crystal; method; remark; adsorption free energy in the harmonic approximation at 200 °C and 10 Pa [eV]; adsorption free energy in the harmonic approximation at 300 °C and 10 Pa [eV]; adsorption free energy in the harmonic approximation at 400 °C and 10 Pa [eV]
CH3NCH2 adsorbed on Mo(110); optB88-vdW//rev-vdW-DF2; the same calculation in rev-vdW-DF2 missed its lab check on binding energies; -1.28; -1.00; -0.73
N2 adsorbed on the Rh(211) surface; RPBE//rev-vdW-DF2; the same calculation in rev-vdW-DF2 missed its lab check on binding energies; 0.60; 0.81; 1.02
H2O adsorbed on Si/Ti-terminated C54-TiSi2(131) (axes a < b < c); optB88-vdW//rev-vdW-DF2; the same calculation in rev-vdW-DF2 missed its lab check on binding energies; -0.04; 0.17; 0.38
MoOI adsorbed on the Si-terminated (10-11) surface of hexagonal MoSi2; RPBE//rev-vdW-DF2; the same calculation in rev-vdW-DF2 missed its lab check on binding energies; -2.55; -2.24; -1.94
NH3 adsorbed on the Ru(10-11) surface; r2SCAN+rVV10//rev-vdW-DF2; the same calculation in rev-vdW-DF2 missed its lab check on binding energies; -0.22; -0.01; 0.20